{"compound": "Na3N", "space_group": "Pm-3m", "method": "vdW-DF3-opt2", "mean density of states in a window of roughly ±0.4 eV centred on E_F [states/eV per atom]": 0.678}
{"compound": "SrLaAuGe", "space_group": "F-43m", "system": "(110) surface, 10.6 Å film", "method": "r2SCAN", "E_surf [J m⁻²]": 0.70}
{"compound": "MgAsTe₂Br", "space_group": "#12", "method": "AM05", "theoretical electronic band gap [eV]": 0.98}
{"compound": "Au₂AgRbSe₂", "space_group": "#12", "method": "PET-OMat-S+D3(BJ) (machine-learned potential)", "remark": "doubtful: it relaxed to a cell whose proportions differ from the given one's by over 8%", "Hill shear modulus [GPa]": 8.71, "aggregate Young's modulus Y (VRH) [GPa]": 22.39, "highest zone-center phonon frequency of the computed cell [cm-1]": 246.9, "Poisson's ratio (Voigt–Reuss–Hill average)": 0.285, "longitudinal wave speed c_L in a polycrystal [km s⁻¹]": 1.976, "S-wave velocity of the polycrystalline material [km s⁻¹]": 1.084}
{"compound": "ScHfIr2", "space_group": "P4/mmm", "system": "(110) surface, 11.0 Å film", "method": "vdW-DF-cx", "mean density of states in a window of roughly ±0.2 eV centred on E_F [states/eV per atom]": 0.694}
{"compound": "tellurium (Te)", "space_group": "#221", "system": "(001) surface, slab thickness = 13.0 Å", "method": "LDA", "workfunction [eV]": 4.89, "experimental value": "Te (A8, P3121): work function 4.73 eV (thermionic)"}
{"compound": "GaPt₂Mg₄Ge", "system": "(112̄0) thin film, ~11 Å thick, indexed on the ordered crystal's axes, outermost Mg replaced by Cd", "method": "r2SCAN", "remark": "doubtful", "mean density of states in a window of roughly ±0.2 eV centred on E_F [states/eV per atom]": 0.376}
{"compound": "SrLaIr4Ge4", "space_group": "P4/mmm", "system": "neutral Ir-on-Ge antisite (site 1 of 2), 30-atom cell", "method": "r2SCAN-L", "mean density of states in a window of roughly ±0.4 eV centred on E_F [states/eV per atom]": 0.390}